Simulation summary

BF3/Ru(0001) / r2SCAN+rVV10//rev-vdW-DF2 (remark: the same calculation in rev-vdW-DF2 missed its lab check) / adsorption energy (negative if bound) -0.32 eV / formation energy (against HF(g), BH3(g) and H2(g)) -4.61 eV
gaseous ZnMe(SiCl3)⁻, doublet, anion of: methyl(trichlorosilyl)zinc / ωB97X-D3(BJ) / zero-point energy 1.081 eV
an isolated pair of neutral P and K atoms, lowest electronic state found, relative to the separate atoms / scalar-relativistic r2SCAN (remark: not checked against measurements) / interaction energy (1.6 Å apart) 6.884 eV / interaction energy (1.8 Å apart) 3.427 eV / interaction energy (2 Å apart) 1.802 eV / interaction energy (2.2 Å apart) 0.296 eV / interaction energy (2.4 Å apart) -0.577 eV / interaction energy (2.6 Å apart) -0.978 eV
the aqueous cleavage of the Si-O bond of Si(CH2Cl)(OH)2-OSiH3 (a cluster model of a low-k film or a silane's monolayer) by H3PO4, 3 further explicit waters, etchant at 1 mol/L, associative path / ωB97M-V/C-PCM//B3LYP-D4 (remark: this method missed its lab check; the change with temperature is unreliable) / log10 of the Eyring rate per bond in s⁻¹ (80 °C, 1 mol/L of etchant) -1.2 / log10 of the Eyring rate per bond in s⁻¹ (160 °C, 1 mol/L of etchant) -0.8
beta-ZrF4 (100), reaction Zr* + 4 F* + CH3CN(g) → Zr vacancy + ZrF4(CH3CN)(g) at a top Zr atom (originally bonded to 6 F), A = 1.54 nm² per surface cell / rev-vdW-DF2//r2SCAN+rVV10 (remark: not checked against measurements) / overall reaction energy per atom removed 1.86 eV
Si(100)-(2×1), with one OH and one H on each dimer, and every OH on the same side of the row, reaction O-H* + O-Si(SiCl3)Cl2* → (O)2Si(SiCl3)Cl* + HCl (later ligand exchange; following O-H* + Si2Cl6 → O-Si(SiCl3)Cl2* + HCl; the grafted Si is bonded to one O of the surface; SiCl3 = trichlorosilyl), 1.18 nm² cell / ωB97M-V//r2SCAN+rVV10 with a CCSD(T) cluster correction (remark: r2SCAN+rVV10 missed its lab check on barriers; may be largely strain) / activation barrier 1.12 eV / reverse barrier (from the adsorbed products) 0.48 eV
gaseous GeCl2(NiPr2), name: dichloro(diisopropylamido)germanium / ωB97M-V//ωB97X-D3(BJ) (remark: not checked against measurements) / adiabatic electron affinity 3.10 eV
Nb3Au2 (I4/mmm), after r2SCAN structural relaxation / DFT-PBEsol / product ρλ of resistivity and mean free path (constant mean free path, along a) 10.5 ×10⁻¹⁶ Ω m² / product ρλ of resistivity and mean free path (constant mean free path, along c) 16.8 ×10⁻¹⁶ Ω m² / product ρλ of resistivity and mean free path (constant mean free path, from the conductivity's mean over directions) 12.0 ×10⁻¹⁶ Ω m²
B at the Σ3 (112)[1-10] symmetric tilt grain boundary in fcc Ir, one solute atom per 0.72 nm² / DFT (r2SCAN) (remark: not checked against measurements) / free-surface segregation energy from an interstitial site in bulk Ir (negative if bound) (solute at its most stable site on either fracture surface) -2.08 eV
Sb replacing Si at the Σ5 (310) symmetric tilt boundary about [001] in fluorite-structured NiSi2, most energetically favourable site, 1 impurity atom per 0.92 nm² / DFT (r2SCAN) / shortest Sb-Ni distance from the solute 2.50 Å / shortest Sb-Si distance from the solute 2.73 Å / Bader charge of the Sb solute 0.29 e / Voronoi volume of the Sb solute 18.2 Å³
the aqueous reaction H3PO4 + H10O7Si5 (SMILES O[Si]1(O)O[SiH2]O[SiH2]O[SiH2]O[SiH2]O1) → Si(OH)2(OP(O)(OH)2)(OSiH2OSiH2OSiH2OSiH2OH), undissociated molecules at 1 mol/L in pure water, no explicit solvent / r2SCAN-D4/SMD//B3LYP-D4 (remark: checked against only a few measurements) / Gibbs energy of reaction at 25 °C 14.8 kJ/mol
NH3 on dehydrated amorphous SiO2 with strained, exposed Si and 1.4 free OH/nm², not dissociated, surface concentration 0.69E14 cm-2 / r2SCAN+rVV10 (remark: one small patch, and a learned potential made the glass; the surface is metastable, as it has a lower form) / deformation energy of the surface 0.91 eV / deformation energy of the adsorbate 0.01 eV / interaction energy of the deformed adsorbate and surface -2.50 eV / nonlocal dispersion term of the adsorption energy -0.12 eV / zero-point energy change on adsorption 0.16 eV / highest harmonic wavenumber of the adsorbate 3564 cm-1
gaseous FNO2⁺, doublet, in loosely held pieces, cation of: nitryl fluoride / ωB97X-D3(BJ) / zero-point energy 0.343 eV
a free-standing (100) film of 3 cation layers cut from polar orthorhombic (Pca21) Hf0.5Zr0.5O2, polar axis c, Hf and Zr in alternate planes, bare, faces named by its polarization as cut / r2SCAN on r2SCAN+rVV10 geometries (remark: not checked against measurements) / energy of the crystal that it was cut from relative to the bulk monoclinic (P21/c) phase 54.6 meV per cation
gas-phase reaction [Li(NEt2)]2 → 2 Li(NEt2) / ωB97M-V//PBE0-D3(BJ) (remark: not checked against measurements) / dissociation enthalpy at 298 K 211.7 kJ/mol / Gibbs energy of reaction at 298 K and 1 bar 161 kJ/mol / Gibbs energy of reaction at 500 K and 1 bar 124 kJ/mol / Gibbs energy of reaction at 700 K and 1 bar 88 kJ/mol
low-density a-InGaZnO4 (ρ = 5.53 g/cm³), O atom (bonded to 1 Ga and 3 Zn; 2.91 Å from the defect) at interstitial H (charge +1; as a hydroxyl; nearest metals Ga at 2.4 Å, Ga at 2.6 Å, Zn at 2.6 Å, Zn at 2.9 Å and Ga at 3.0 Å) / LAK on r2SCAN geometries (remark: such values missed their lab check; a learned potential made the glass) / quadrupole coupling C_Q of ¹⁷O -3.67 MHz
one Re atom on free-standing pristine monolayer 1H-WSe2 / HSE06+rVV10 on r2SCAN+rVV10 geometries (remark: not checked against measurements; a trap on the path costs more to leave) / barrier to pass through the sheet from where it lands 0.07 eV
bare copper(111), reaction triazole → C2H2N3* + H* (by N-H scission; triazole = 1,2,4-triazole), slab cell with a surface area of 0.88 nm² / RPBE//r2SCAN+rVV10 (remark: not checked against measurements) / reaction energy (from the separated reactants to the adsorbed products) 0.11 eV
gaseous TiClBr2, name: dibromochlorotitanium / ωB97M-V//ωB97X-D3(BJ) / change in the cation's energy on relaxing from the neutral's geometry -0.27 eV / change in the anion's energy on relaxing from the neutral's geometry -0.43 eV
N vacancy close to the GaN(0001)/Al2O3 interface, 6.2 Å into the GaN from interface 2, the N face, (000-1), of GaN against Al2O3, total charge +2, reaction: H in the N vacancy → the vacancy + H on a nearby anion / HISS (remark: one path at one site in one model; the products have a lower arrangement; not checked against measurements) / reverse barrier 1.08 eV / reaction energy (final less initial state) 1.49 eV
N2O/Pt(111) / r2SCAN+rVV10//rev-vdW-DF2 (remark: the same calculation in rev-vdW-DF2 missed its lab check) / adsorption energy (negative if bound) -0.32 eV / formation energy (against NH3(g), H2O(g) and H2(g)) 4.56 eV
NiSi (Pnma), Y(Si) / RPBE on r2SCAN geometries (remark: not checked against measurements) / solution energy (against bulk Y and bulk Si) 1.05 eV
splitting of chemisorbed Al(CH2CHCH2) into a aluminum adatom and adsorbed CH2CHCH2 on CoAl(110) with a mixed aluminum/cobalt termination / RPBE//rev-vdW-DF2 / activation barrier from the adsorbed reactant 0.90 eV
CaCu5-type LaCu5 (P6/mmm) / PBEsol + Boltzmann transport (remark: the same calculation in r2SCAN missed its lab check; the phonons aren't converged) / phonon-limited resistivity at 373 K (along a) 38.6 μΩ cm / phonon-limited resistivity at 373 K (along c) 18.1 μΩ cm / phonon-limited resistivity at 373 K (averaged over directions) 28.1 μΩ cm